With r2SCAN+rVV10, we obtain for rhombohedral CaIn<sub>8</sub>Bi<sub>6</sub> [No. 148] an electrons per atom (filled shells, In 5s) of 1.5, a band centre from the Fermi level (filled shells, In 5s) of -4.70 eV, an electrons per atom (filled shells, In 5p) of 1.6, an electrons per atom (filled shells, Bi 6s) of 1.7, a band centre from the Fermi level (filled shells, Bi 6s) of -10.97 eV and an electrons per atom (filled shells, Bi 6p) of 3.4.
Calculations on monoclinic PbPtI<sub>6</sub> [No. 12] with r2SCAN+rVV10 yield an electrons per atom (filled shells, Pb 6s) of 2.0, a band centre from the valence band top (filled shells, Pb 6s) of -7.24 eV, an electrons per atom (filled shells, Pb 6p) of 1.6, an electrons per atom (filled shells, Pt 5d) of 8.5, a band centre from the valence band top (filled shells, Pt 5d) of -3.72 eV and an electrons per atom (filled shells, I 5p) of 5.1.
With r2SCAN, we obtain for orthorhombic Mg<sub>5</sub>AgAu<sub>6</sub> [No. 71] an electrons per atom (filled shells, Ag 4d) of 9.9, a band centre from the Fermi level (filled shells, Ag 4d) of -4.73 eV, an electrons per atom (filled shells, Au 5d) of 9.8 and a band centre from the Fermi level (filled shells, Au 5d) of -4.96 eV.
With r2SCAN, we obtain for monoclinic rubidium polyphosphate (RbPO<sub>3</sub>) [No. 14] an electrons per atom (filled shells, Rb 4p) of 6.0, a band centre from the valence band top (filled shells, Rb 4p) of -7.94 eV, an electrons per atom (filled shells, P 3p) of 1.2, a band centre from the valence band top (filled shells, P 3p) of -5.07 eV, an electrons per atom (filled shells, O 2p) of 5.0 and a band centre from the valence band top (filled shells, O 2p) of -2.28 eV.
Calculations on rhombohedral La<sub>4</sub>Zn<sub>3</sub> [No. 166] with r2SCAN yield an electrons per atom (filled shells, La 5d) of 2.6, a band centre from the Fermi level (filled shells, La 5d) of -1.27 eV, an electrons per atom (filled shells, La 4f) of 0.1, a band centre from the Fermi level (filled shells, La 4f) of -0.77 eV, an electrons per atom (filled shells, Zn 3d) of 9.9 and a band centre from the Fermi level (filled shells, Zn 3d) of -7.08 eV.
Calculations on Pr2Zn17 [P63/mmc] with r2SCAN yield an electrons per atom (filled shells, Pr 5d) of 3.4, a band centre from the Fermi level (filled shells, Pr 5d) of -2.05 eV, an electrons per atom (filled shells, Zn 3d) of 10 and a band centre from the Fermi level (filled shells, Zn 3d) of -7.68 eV.
Calculations on orthorhombic SrAg<sub>3</sub>Au [No. 63] with r2SCAN yield an electrons per atom (filled shells, Ag 4d) of 9.9, a band centre from the Fermi level (filled shells, Ag 4d) of -4.81 eV, an electrons per atom (filled shells, Au 5d) of 9.8 and a band centre from the Fermi level (filled shells, Au 5d) of -4.60 eV.
With r2SCAN+rVV10, we obtain for triclinic C<sub>12</sub>H<sub>20</sub>N<sub>2</sub>O<sub>6</sub> [No. 2] an electrons per atom (filled shells, C 2p) of 2.6, a band centre from the valence band top (filled shells, C 2p) of -4.55 eV, an electrons per atom (filled shells, H 1s) of 0.6, a band centre from the valence band top (filled shells, H 1s) of -4.94 eV, an electrons per atom (filled shells, O 2p) of 4.7 and a band centre from the valence band top (filled shells, O 2p) of -3.27 eV.
Calculations on orthorhombic ordered CaIn<sub>0.25</sub>Ga<sub>0.75</sub> [No. 25] with r2SCAN yield an electrons per atom (filled shells, In 5s) of 1.4, a band centre from the Fermi level (filled shells, In 5s) of -5.48 eV, an electrons per atom (filled shells, In 5p) of 2.9, a band centre from the Fermi level (filled shells, In 5p) of -1.76 eV, an electrons per atom (filled shells, Ga 4s) of 1.4 and a band centre from the Fermi level (filled shells, Ga 4s) of -5.93 eV.
Calculations on Cs2TaI4Cl2 [C2/m] with r2SCAN+rVV10 yield an electrons per atom (filled shells, Cs 5p) of 6.0, a band centre from the valence band top (filled shells, Cs 5p) of -8.59 eV, an electrons per atom (filled shells, Ta 5d) of 3.5, an electrons per atom (filled shells, I 5p) of 5.4, a band centre from the valence band top (filled shells, I 5p) of -2.58 eV and an electrons per atom (filled shells, Cl 3p) of 5.4.
With r2SCAN+U, we obtain for Ce3UO8 [R-3m] an electrons per atom (filled shells, U 5f) of 2.5, a band centre from the Fermi level (filled shells, U 5f) of -2.89 eV, an electrons per atom (filled shells, O 2p) of 4.7 and a band centre from the Fermi level (filled shells, O 2p) of -3.94 eV.
With r2SCAN, we obtain for hexagonal Sr<sub>2</sub>CoCuP<sub>2</sub> [No. 187] an electrons per atom (filled shells, Co 3d) of 7.9, a band centre from the Fermi level (filled shells, Co 3d) of -2.45 eV, an electrons per atom (filled shells, Cu 3d) of 9.8, a band centre from the Fermi level (filled shells, Cu 3d) of -3.42 eV, an electrons per atom (filled shells, P 3p) of 4.6 and a band centre from the Fermi level (filled shells, P 3p) of -3.34 eV.
Calculations on monoclinic Ca<sub>4</sub>Rh<sub>3</sub> [No. 15] with r2SCAN yield an electrons per atom (filled shells, Rh 4d) of 8.8 and a band centre from the Fermi level (filled shells, Rh 4d) of -1.97 eV.
Calculations on Sr2CoC4 [P-1] with r2SCAN yield an electrons per atom (filled shells, Co 3d) of 7.8, a band centre from the valence band top (filled shells, Co 3d) of -1.58 eV, an electrons per atom (filled shells, C 2p) of 3.4 and a band centre from the valence band top (filled shells, C 2p) of -4.30 eV.
With r2SCAN, we obtain for tetragonal Ca<sub>3</sub>AgIn<sub>12</sub> [No. 123] an electrons per atom (filled shells, Ag 4d) of 9.8, a band centre from the Fermi level (filled shells, Ag 4d) of -5.04 eV, an electrons per atom (filled shells, In 5s) of 1.3, a band centre from the Fermi level (filled shells, In 5s) of -5.02 eV, an electrons per atom (filled shells, In 5p) of 2.1 and a band centre from the Fermi level (filled shells, In 5p) of -2.95 eV.
With r2SCAN, we obtain for cubic ZnIn [No. 221] an electrons per atom (filled shells, Zn 3d) of 10, a band centre from the Fermi level (filled shells, Zn 3d) of -7.62 eV, an electrons per atom (filled shells, In 5s) of 1.5, a band centre from the Fermi level (filled shells, In 5s) of -4.92 eV, an electrons per atom (filled shells, In 5p) of 2.4 and a band centre from the Fermi level (filled shells, In 5p) of -3.84 eV.
With r2SCAN+U, we obtain for SrCuCr2O8 [P-1] an electrons per atom (filled shells, Cu 3d) of 9.1, a band centre from the valence band top (filled shells, Cu 3d) of -3.16 eV, an electrons per atom (filled shells, Cr 3d) of 3.9, a band centre from the valence band top (filled shells, Cr 3d) of -3.98 eV, an electrons per atom (filled shells, O 2p) of 4.7 and a band centre from the valence band top (filled shells, O 2p) of -2.52 eV.
With r2SCAN, we obtain for orthorhombic Y<sub>2</sub>RhIrGa<sub>4</sub> [No. 38] an electrons per atom (filled shells, Y 4d) of 2.0, a band centre from the Fermi level (filled shells, Y 4d) of -2.65 eV, an electrons per atom (filled shells, Rh 4d) of 8.4, a band centre from the Fermi level (filled shells, Rh 4d) of -2.49 eV, an electrons per atom (filled shells, Ir 5d) of 8.0 and a band centre from the Fermi level (filled shells, Ir 5d) of -2.68 eV.
Calculations on monoclinic Cs<sub>6</sub>HBr<sub>5</sub> [No. 12] with r2SCAN+rVV10 yield an electrons per atom (filled shells, Cs 5p) of 6.0, a band centre from the valence band top (filled shells, Cs 5p) of -7.99 eV, an electrons per atom (filled shells, H 1s) of 1.6, a band centre from the valence band top (filled shells, H 1s) of -0.03 eV, an electrons per atom (filled shells, Br 4p) of 5.8 and a band centre from the valence band top (filled shells, Br 4p) of -2.02 eV.
With r2SCAN, we obtain for trigonal CaAg<sub>3</sub>Zn<sub>8</sub> [No. 156] an electrons per atom (filled shells, Ag 4d) of 9.9, a band centre from the Fermi level (filled shells, Ag 4d) of -5.08 eV, an electrons per atom (filled shells, Zn 3d) of 10 and a band centre from the Fermi level (filled shells, Zn 3d) of -7.93 eV.
With r2SCAN, we obtain for monoclinic Ta<sub>6</sub>Nb<sub>3</sub>Au [No. 11] an electrons per atom (filled shells, Ta 5d) of 4.0, a band centre from the Fermi level (filled shells, Ta 5d) of -1.79 eV, an electrons per atom (filled shells, Nb 4d) of 4.3, a band centre from the Fermi level (filled shells, Nb 4d) of -1.80 eV, an electrons per atom (filled shells, Au 5d) of 9.4 and a band centre from the Fermi level (filled shells, Au 5d) of -5.72 eV.
With r2SCAN+rVV10, we obtain for tetragonal Ba<sub>5</sub>Sb<sub>3</sub>O [No. 140] an electrons per atom (filled shells, Ba 5p) of 5.9, a band centre from the valence band top (filled shells, Ba 5p) of -13.49 eV, an electrons per atom (filled shells, Sb 5s) of 1.8, a band centre from the valence band top (filled shells, Sb 5s) of -8.14 eV, an electrons per atom (filled shells, Sb 5p) of 4.7 and a band centre from the valence band top (filled shells, Sb 5p) of -1.29 eV.
Calculations on Na2SrI2Br2 [C2/m] with r2SCAN+rVV10 yield an electrons per atom (filled shells, I 5p) of 5.7, a band centre from the valence band top (filled shells, I 5p) of -1.03 eV, an electrons per atom (filled shells, Br 4p) of 5.8 and a band centre from the valence band top (filled shells, Br 4p) of -2.39 eV.
Calculations on tetragonal La<sub>2</sub>AgSb [No. 123] with r2SCAN+rVV10 yield an electrons per atom (filled shells, La 5d) of 2.2, a band centre from the Fermi level (filled shells, La 5d) of -2.09 eV, an electrons per atom (filled shells, La 4f) of 0.2, a band centre from the Fermi level (filled shells, La 4f) of -1.62 eV, an electrons per atom (filled shells, Ag 4d) of 9.8 and a band centre from the Fermi level (filled shells, Ag 4d) of -5.02 eV.
Calculations on cubic NiIr<sub>2</sub>Se<sub>4</sub> [No. 227] with r2SCAN yield an electrons per atom (filled shells, Ni 3d) of 8.8, a band centre from the Fermi level (filled shells, Ni 3d) of -1.54 eV, an electrons per atom (filled shells, Ir 5d) of 7.7, a band centre from the Fermi level (filled shells, Ir 5d) of -2.91 eV, an electrons per atom (filled shells, Se 4p) of 4.3 and a band centre from the Fermi level (filled shells, Se 4p) of -4.41 eV.
With r2SCAN+U, we obtain for triclinic Ba<sub>2</sub>MgMo<sub>4</sub>O<sub>10</sub>(SeO<sub>3</sub>)<sub>4</sub> [No. 1] an electrons per atom (filled shells, Ba 5p) of 5.9, a band centre from the valence band top (filled shells, Ba 5p) of -11.67 eV, an electrons per atom (filled shells, Mo 4d) of 3.4, a band centre from the valence band top (filled shells, Mo 4d) of -4.93 eV, an electrons per atom (filled shells, Se 4p) of 2.0 and a band centre from the valence band top (filled shells, Se 4p) of -6.07 eV.
Calculations on Li2NpMo2O10 [P-1] with r2SCAN+U yield an electrons per atom (filled shells, Np 6d) of 1.6, a band centre from the valence band top (filled shells, Np 6d) of -3.34 eV, an electrons per atom (filled shells, Np 5f) of 3.7, a band centre from the valence band top (filled shells, Np 5f) of -1.38 eV, an electrons per atom (filled shells, Mo 4d) of 3.3 and a band centre from the valence band top (filled shells, Mo 4d) of -3.79 eV.
Calculations on orthorhombic Fr<sub>2</sub>PdBi<sub>2</sub> [No. 63] with r2SCAN+rVV10 yield an electrons per atom (filled shells, Pd 4d) of 9.4, a band centre from the valence band top (filled shells, Pd 4d) of -1.97 eV, an electrons per atom (filled shells, Bi 6s) of 1.8, a band centre from the valence band top (filled shells, Bi 6s) of -10.22 eV, an electrons per atom (filled shells, Bi 6p) of 3.7 and a band centre from the valence band top (filled shells, Bi 6p) of -1.51 eV.
With r2SCAN+rVV10, we obtain for orthorhombic KZnNpSe<sub>3</sub> [No. 63] an electrons per atom (filled shells, K 3p) of 6.0, a band centre from the valence band top (filled shells, K 3p) of -14.77 eV, an electrons per atom (filled shells, Zn 3d) of 10, a band centre from the valence band top (filled shells, Zn 3d) of -7.97 eV, an electrons per atom (filled shells, Np 6d) of 2.0 and an electrons per atom (filled shells, Np 5f) of 4.2.
Calculations on monoclinic Y<sub>2</sub>IrSi<sub>2</sub> [No. 12] with r2SCAN yield an electrons per atom (filled shells, Y 4d) of 2.2, a band centre from the Fermi level (filled shells, Y 4d) of -2.45 eV, an electrons per atom (filled shells, Ir 5d) of 8.1, a band centre from the Fermi level (filled shells, Ir 5d) of -3.44 eV, an electrons per atom (filled shells, Si 3p) of 2.9 and a band centre from the Fermi level (filled shells, Si 3p) of -3.34 eV.
With r2SCAN+U, we obtain for cubic BaSrNbWO<sub>6</sub> [No. 216] an electrons per atom (filled shells, O 2p) of 5.0 and a band centre from the valence band top (filled shells, O 2p) of -4.93 eV.
With r2SCAN, we obtain for tetragonal CaPd<sub>9</sub>Bi<sub>2</sub> [No. 123] an electrons per atom (filled shells, Pd 4d) of 9.4, a band centre from the Fermi level (filled shells, Pd 4d) of -2.63 eV, an electrons per atom (filled shells, Bi 6s) of 1.7, a band centre from the Fermi level (filled shells, Bi 6s) of -11.31 eV, an electrons per atom (filled shells, Bi 6p) of 2.9 and a band centre from the Fermi level (filled shells, Bi 6p) of -4.70 eV.